Q: What does r2SCAN give for DyPN2 [Pmmn]?
A: The average atomic basin volume of dysprosium from Bader analysis is 14.2 Å3, the average atomic basin volume of phosphorus from Bader analysis is 15.2 Å3 and the average atomic basin volume of nitrogen from Bader analysis is 16.3 Å3.

Task: estimate the r2SCAN result for YGa2Ge [P4/mmm].
Answer: average atomic basin volume of yttrium from Bader analysis 15.0 Å3, average atomic basin volume of gallium from Bader analysis 19.9 Å3 and average atomic basin volume of germanium from Bader analysis 22.8 Å3

Q: What does r2SCAN+rVV10 give for LiLuCl4 [P2/c]?
A: The average atomic basin volume of lithium from Bader analysis is 3.8 Å3, the average atomic basin volume of lutetium from Bader analysis is 13.3 Å3 and the average atomic basin volume of chlorine from Bader analysis is 30.5 Å3.

Q: What does r2SCAN give for FeCoNiGa [F-43m]?
A: The average atomic basin volume of iron from Bader analysis is 10.8 Å3, the average atomic basin volume of cobalt from Bader analysis is 11.9 Å3, the average atomic basin volume of nickel from Bader analysis is 12.2 Å3 and the average atomic basin volume of gallium from Bader analysis is 12.0 Å3.

Task: estimate the r2SCAN result for La2Ti3O9 [P63/m].
Answer: average atomic basin volume of lanthanum from Bader analysis 19.8 Å3, average atomic basin volume of titanium from Bader analysis 8.4 Å3 and average atomic basin volume of oxygen from Bader analysis 16.6 Å3

Task: estimate the r2SCAN result for MgCu2Zn [Fm-3m].
Answer: average atomic basin volume of magnesium from Bader analysis 5.3 Å3, average atomic basin volume of copper from Bader analysis 16.9 Å3 and average atomic basin volume of zinc from Bader analysis 15.0 Å3

Task: estimate the r2SCAN+rVV10 result for LuO(IO3) [Pca2_1].
Answer: average atomic basin volume of lutetium from Bader analysis 12.0 Å3, average atomic basin volume of iodine from Bader analysis 14.7 Å3 and average atomic basin volume of oxygen from Bader analysis 13.4 Å3

Q: What does r2SCAN give for Ca3Mn2Cu2Sb4 [P-3m1]?
A: The average atomic basin volume of calcium from Bader analysis is 14.7 Å3, the average atomic basin volume of manganese from Bader analysis is 16.6 Å3, the average atomic basin volume of copper from Bader analysis is 19.3 Å3 and the average atomic basin volume of antimony from Bader analysis is 38.8 Å3.

Q: What does r2SCAN+U give for CsK2CrO4 [I-42m]?
A: The average atomic basin volume of cesium from Bader analysis is 34.8 Å3, the average atomic basin volume of potassium from Bader analysis is 20.1 Å3, the average atomic basin volume of chromium from Bader analysis is 8.0 Å3 and the average atomic basin volume of oxygen from Bader analysis is 18.7 Å3.

Task: estimate the r2SCAN result for VCoB [Pmma].
Answer: average atomic basin volume of vanadium from Bader analysis 8.6 Å3, average atomic basin volume of cobalt from Bader analysis 10.9 Å3 and average atomic basin volume of boron from Bader analysis 8.8 Å3

Q: What does r2SCAN give for ZrGeSi [Cmcm]?
A: The average atomic basin volume of zirconium from Bader analysis is 14.1 Å3, the average atomic basin volume of germanium from Bader analysis is 19.2 Å3 and the average atomic basin volume of silicon from Bader analysis is 19.2 Å3.

Task: estimate the r2SCAN+rVV10 result for Y7PdBr12 [R-3].
Answer: average atomic basin volume of yttrium from Bader analysis 16.4 Å3, average atomic basin volume of palladium from Bader analysis 37.4 Å3 and average atomic basin volume of bromine from Bader analysis 37.7 Å3

Q: What does r2SCAN+rVV10 give for C6H18Cl4P2Si [P2_1/c]?
A: The average atomic basin volume of silicon from Bader analysis is 5.0 Å3, the average atomic basin volume of carbon from Bader analysis is 12.4 Å3, the average atomic basin volume of phosphorus from Bader analysis is 10.5 Å3, the average atomic basin volume of hydrogen from Bader analysis is 6.4 Å3 and the average atomic basin volume of chlorine from Bader analysis is 29.9 Å3.

Q: What does r2SCAN give for Pd8Pt2In [C2/m]?
A: The average atomic basin volume of palladium from Bader analysis is 15.1 Å3, the average atomic basin volume of platinum from Bader analysis is 16.8 Å3 and the average atomic basin volume of indium from Bader analysis is 14.0 Å3.

Task: estimate the r2SCAN result for Fe5Si2B [I4/mcm].
Answer: average atomic basin volume of iron from Bader analysis 10.3 Å3, average atomic basin volume of silicon from Bader analysis 12.1 Å3 and average atomic basin volume of boron from Bader analysis 8.4 Å3

Task: estimate the r2SCAN result for KRhF6 [R-3].
Answer: average atomic basin volume of potassium from Bader analysis 19.1 Å3, average atomic basin volume of rhodium from Bader analysis 9.4 Å3 and average atomic basin volume of fluorine from Bader analysis 14.4 Å3

Task: estimate the r2SCAN result for Ni6RhZn2 [C2/m].
Answer: average atomic basin volume of nickel from Bader analysis 11.1 Å3, average atomic basin volume of rhodium from Bader analysis 15.1 Å3 and average atomic basin volume of zinc from Bader analysis 10.5 Å3

Q: What does r2SCAN give for Mg4Zn3 [R-3]?
A: The average atomic basin volume of magnesium from Bader analysis is 7.1 Å3 and the average atomic basin volume of zinc from Bader analysis is 32.7 Å3.

Task: estimate the r2SCAN result for Fe3Pd12Pt [P4/mmm].
Answer: average atomic basin volume of iron from Bader analysis 10.7 Å3, average atomic basin volume of palladium from Bader analysis 15.3 Å3 and average atomic basin volume of platinum from Bader analysis 17.2 Å3

Task: estimate the r2SCAN+rVV10 result for K3TlS3 [C2/m].
Answer: average atomic basin volume of potassium from Bader analysis 22.5 Å3, average atomic basin volume of thallium from Bader analysis 24.2 Å3 and average atomic basin volume of sulfur from Bader analysis 39.6 Å3

Q: What does r2SCAN give for CsCo2S2 [I4/mmm]?
A: The average atomic basin volume of cesium from Bader analysis is 31.5 Å3, the average atomic basin volume of cobalt from Bader analysis is 12.0 Å3 and the average atomic basin volume of sulfur from Bader analysis is 24.2 Å3.

Task: estimate the r2SCAN+rVV10 result for Na3LiPa2Se6 [C2/m].
Answer: average atomic basin volume of sodium from Bader analysis 9.6 Å3, average atomic basin volume of lithium from Bader analysis 4.3 Å3, average atomic basin volume of protactinium from Bader analysis 21.2 Å3 and average atomic basin volume of selenium from Bader analysis 38.5 Å3

Q: What does r2SCAN give for K4RuH6 [R-3c]?
A: The average atomic basin volume of potassium from Bader analysis is 23.6 Å3, the average atomic basin volume of ruthenium from Bader analysis is 18.4 Å3 and the average atomic basin volume of hydrogen from Bader analysis is 12.8 Å3.

Task: estimate the r2SCAN result for ScHf2NiIr2Al3 [Amm2].
Answer: average atomic basin volume of scandium from Bader analysis 10.4 Å3, average atomic basin volume of hafnium from Bader analysis 13.3 Å3, average atomic basin volume of nickel from Bader analysis 25.2 Å3, average atomic basin volume of iridium from Bader analysis 28.9 Å3 and average atomic basin volume of aluminum from Bader analysis 9.4 Å3

Task: estimate the r2SCAN result for YbZn2As2 [P-3m1].
Answer: average atomic basin volume of ytterbium from Bader analysis 16.6 Å3, average atomic basin volume of zinc from Bader analysis 14.9 Å3 and average atomic basin volume of arsenic from Bader analysis 27.8 Å3

Task: estimate the r2SCAN result for Ta6InSb [Pm-3].
Answer: average atomic basin volume of tantalum from Bader analysis 17.7 Å3, average atomic basin volume of indium from Bader analysis 19.4 Å3 and average atomic basin volume of antimony from Bader analysis 22.5 Å3

Task: estimate the r2SCAN result for Ni3RuSi4 [Pm].
Answer: average atomic basin volume of nickel from Bader analysis 12.0 Å3, average atomic basin volume of ruthenium from Bader analysis 16.4 Å3 and average atomic basin volume of silicon from Bader analysis 11.5 Å3

Q: What does r2SCAN+rVV10 give for MgHgTe2 [P-4m2]?
A: The average atomic basin volume of magnesium from Bader analysis is 7.6 Å3, the average atomic basin volume of mercury from Bader analysis is 29.7 Å3 and the average atomic basin volume of tellurium from Bader analysis is 49.4 Å3.

Q: What does r2SCAN give for HfFe3P2 [C2/m]?
A: The average atomic basin volume of hafnium from Bader analysis is 12.9 Å3, the average atomic basin volume of iron from Bader analysis is 10.6 Å3 and the average atomic basin volume of phosphorus from Bader analysis is 15.3 Å3.

Q: What does r2SCAN give for Sr2Pt4CuSn3 [P-4m2]?
A: The average atomic basin volume of strontium from Bader analysis is 18.8 Å3, the average atomic basin volume of platinum from Bader analysis is 26.6 Å3, the average atomic basin volume of copper from Bader analysis is 15.5 Å3 and the average atomic basin volume of tin from Bader analysis is 20.6 Å3.

Q: What does r2SCAN give for LaMn2Ir3 [P6/mmm]?
A: The average atomic basin volume of lanthanum from Bader analysis is 20.2 Å3, the average atomic basin volume of manganese from Bader analysis is 11.1 Å3 and the average atomic basin volume of iridium from Bader analysis is 20.9 Å3.

Task: estimate the r2SCAN+U result for Ca2NiSbO6 [P2_1/m].
Answer: average atomic basin volume of calcium from Bader analysis 11.2 Å3, average atomic basin volume of nickel from Bader analysis 8.1 Å3, average atomic basin volume of antimony from Bader analysis 8.6 Å3 and average atomic basin volume of oxygen from Bader analysis 12.6 Å3